First-principles data

Compound & System & Theory & Remark & log10 θ$_{eq}$ of the intact molecule at 400 °C, neglecting reactions \\
\hline
amorphous SiO2 with 4.1 OH per nm² & MoO2Cl2 adsorbed on a full inhibitor layer of butylphosphonic acid (bound by BuPO3H2 + OH* → PC4H10O3* + H2O; 3.4 per nm²), 1.45 nm² cell, gas at 10 Pa & transition-state theory on ωB97M-V//r2SCAN+rVV10 & not checked against measurements; one patch of a glass that a learned potential made; the slab has a lower form; with estimated vibrations & -6.7 \\